Calculated properties

DFT (r2SCAN) predicts that the (11-20) face of Fe4CoNi2 (R-3m) has a work function Φ of 4.81 eV.
DFT (r2SCAN) gives the (1 1 0) face of TaMo3 (Imma) a work function Φ of 3.99 eV.
DFT (r2SCAN) predicts that the (0 0 1) face of HoScNi (Pnma) (no spin) has a work function Φ of 2.67 eV.
DFT (r2SCAN) gives the (210) surface of Li2PdSn (F-43m) a work function Φ of 3.70 eV.